Calculated properties

1. m-hafnium(IV) oxide, Bi dopant on a Hf site, most stable geometry for each charge state: HSE (remark: not checked against measurements) lowest eigenvalue of the elastic dipole tensor in charge state -1, with the Fermi level at the VBM (positive for lattice expansion) 12.7 eV, intermediate principal value of the force dipole tensor (elastic dipole, positive for dilation of the crystal) in the -1 charge state, E_F at the valence band top 15.9 eV, elastic dipole tensor, max. principal value (q = -1, E_F at VBM, > 0 for expansion) 19.9 eV